Computed values

| crystal | symmetry | case | method | remark | result |
|---|---|---|---|---|---|
| orthorhombic NbMo4Si | Amm2 | +1% uniaxial strain parallel to [001] | r2SCAN meta-GGA | - | largest Si–ligand distance in the first coordination shell 3.226 Å; avg. transverse strain ε_T -0.333 % |
| rhombohedral KY2BiO6 | R3 | P = 8 GPa | DFT (PBEsol) | - | lowest zone-center optical phonon frequency (negative if imaginary) 110.5 cm^-1; one-third of the trace of the high-frequency dielectric tensor 4.405; mean long-wavelength refractive index 2.099; refractive index difference n_e − n_o -0.074 |
| monoclinic ZrSn2Se6 | C2/m | - | HSE06+D3(BJ) | doubtful | computed E_g 0.54 eV |
| trigonal CaAu2Se2 | P-3m1 | - | DFT-LDA | - | modulus of rigidity (Hill average) 9.86 GPa; Young's modulus E in the Hill approximation 28.05 GPa; C11 138.9 GPa; C12 99.45 GPa; C13 33.63 GPa; C33 50.19 GPa |
| rhombohedral TiNBr | R-3m | -2% uniaxial strain parallel to [11-20] | r2SCAN+D3(BJ) | - | c-axis length 28.50 Å; theoretical density 4.928 g/cm^3; avg. NN distance r_NN 2.240 Å; shortest Ti–neighbor distance in the first coordination shell 1.996 Å; largest Ti–ligand distance in the first coordination shell 2.021 Å; avg. transverse strain ε_T 0.600 % |
| LaAuCdSb2 | P3m1 | - | AM05 | - | heat of formation -0.51 eV per atom |
| orthorhombic TaW5 | Cmmm | -3.6% uniaxial strain parallel to [001] | EAM (force field) | without LO-TO splitting | top zone-centre optical mode 242 cm^-1 |
| monoclinic Bi2AlGaO6 | Cm | - | HSE06+BSE | - | n(589 nm) with excitonic effects 2.378 |